DFT results

* ScHf4N5 [R-3m], neutral Hf vacancy (site 1 of 2), 30-atom cell: r2SCAN meta-GGA mean outward shift of the defect site's first shell of neighbours 0.084 Å, largest shift of a host atom 0.089 Å
* Cd3ZnSe2Te2 [Pm], neutral Cd vacancy (site 3 of 3), 32-atom cell: r2SCAN meta-GGA mean outward shift of the defect site's first shell of neighbours -0.274 Å, largest shift of a host atom 0.369 Å